First-principles data

Crystal, Symmetry, Method, Density of states within about 0.4 eV of the Fermi level [states/eV per atom]
ordered Zr0.5Ti1.5Mn, P4/mmm, r2SCAN+rVV10, 1.048